Simulation summary

Task: estimate the r2SCAN+rVV10 result for InGeTe (R-3m, rhombohedral) (remark: doubtful: it includes the strain energy of another functional's geometry).
Answer: energy of formation -0.3 eV per atom

Task: estimate the r2SCAN result for Sc2V2GeSi (P4mm).
Answer: energy of formation -0.7 eV per atom

Task: estimate the LDA result for RbNa2Au3BiSb (R3m, rhombohedral).
Answer: energy of formation -0.3 eV per atom

Q: What does MACE-MPA-0 (machine-learned potential) give for Zr6Ti12O (R-3m)?
A: The energy of formation is -0.3 eV per atom.

Task: estimate the r2SCAN result for Li3Ag2Cu (Amm2, orthorhombic).
Answer: energy of formation -0.1 eV per atom

Task: estimate the PBEsol result for Ca2TiSiSe2O12 (C2, monoclinic).
Answer: energy of formation -2.1 eV per atom

Q: What does PBEsol give for LaAuO3 (P21/m, monoclinic)?
A: The energy of formation is -1.9 eV per atom.

Q: What does r2SCAN give for Mg2La4IrRh5Ga8 (Fmm2, orthorhombic)?
A: The energy of formation is -0.7 eV per atom.

Task: estimate the PBEsol result for Ba2Ag2Sn (C2/c, monoclinic).
Answer: energy of formation -0.5 eV per atom

Task: estimate the r2SCAN-L result for V4WRu (Cmmm) (remark: doubtful: it includes the strain energy of another functional's geometry).
Answer: energy of formation -0.2 eV per atom

Q: What does AM05 give for LaGaSe2 (Pm, monoclinic)?
A: The energy of formation is -1.4 eV per atom.

Task: estimate the PBEsol result for sinoite (Si2N2O).
Answer: energy of formation -1.8 eV per atom
When it is measured, the formation enthalpy is -925 kJ/mol (sinoite, 298.15 K).

Q: What does r2SCAN+SOC give for YCu2Zn (Pnma, orthorhombic)?
A: The energy of formation is -0.3 eV per atom.

Task: estimate the PBEsol result for Sc2Au3In (P-3m1, trigonal).
Answer: energy of formation -0.7 eV per atom

Q: What does r2SCAN+SOC give for ordered AlP0.5As0.5 (R-3m, rhombohedral) (remark: doubtful: it includes the strain energy of another functional's geometry)?
A: The energy of formation is -0.3 eV per atom.

Q: What does PBEsol give for NbV2Ru6Zn3 (Immm, orthorhombic)?
A: The energy of formation is -0.2 eV per atom.

Q: What does LDA give for Ag4Hg2Sn2Se3S5 (P1) (remark: doubtful: it includes the strain energy of another functional's geometry)?
A: The energy of formation is -0.3 eV per atom.

Q: What does MS-PBEl give for TiIrO4 (I41md, tetragonal)?
A: The energy of formation is -1.8 eV per atom.

Task: estimate the SevenNet-0+D3(BJ) (machine-learned potential) result for Sb2OSSe (C2/m, monoclinic).
Answer: energy of formation -0.7 eV per atom

Q: What does PBEsol give for Pt7Ni4 (P-1, triclinic)?
A: The energy of formation is 0.0 eV per atom.

Task: estimate the PBEsol result for Ti2WAl (P4/mmm, tetragonal).
Answer: energy of formation -0.3 eV per atom

Task: estimate the revTPSS result for InSbSSe2 (P3m1, trigonal) (remark: doubtful: it includes the strain energy of another functional's geometry).
Answer: energy of formation -0.4 eV per atom

Task: estimate the PBEsol result for Ti2Nb2In (C2/m).
Answer: energy of formation -0.1 eV per atom

Task: estimate the MACE-MPA-0 (machine-learned potential) result for CaNiIn2 (Cmcm).
Answer: energy of formation -0.4 eV per atom

Q: What does HSE06 give for TiPt3Si6 (P3m1) (remark: doubtful: it includes the strain energy of another functional's geometry)?
A: The energy of formation is -0.5 eV per atom.

Q: What does r2SCAN+rVV10 give for Ni12Sn3Bi (P4/mmm, tetragonal)?
A: The energy of formation is -0.1 eV per atom.

Q: What does r2SCAN+rVV10 give for α-MnMoO4 (C2/m, monoclinic) (remark: not the ground state)?
A: The energy of formation is -2.2 eV per atom.
As measured, it has a formation enthalpy of -284.8 kcal/mol (298 K, solution calorimetry).

Task: estimate the PBEsol result for La2NiS (Cmcm, orthorhombic).
Answer: energy of formation -1.2 eV per atom

Q: What does r2SCAN+SOC give for La4Pd2Sn5 (C2/m, monoclinic) (remark: doubtful: it includes the strain energy of another functional's geometry)?
A: The energy of formation is -0.9 eV per atom.

Task: estimate the r2SCAN-L result for Sn3AsTe2 (I4/mmm, tetragonal) (remark: doubtful: it includes the strain energy of another functional's geometry).
Answer: energy of formation -0.1 eV per atom

Task: estimate the LDA result for NiPt3Ge2 (Pmc21, orthorhombic) (remark: doubtful: it includes the strain energy of another functional's geometry).
Answer: energy of formation -0.3 eV per atom

Q: What does HSE06 give for RuCu4Ni4 (I4/mmm, tetragonal)?
A: The energy of formation is 0.1 eV per atom.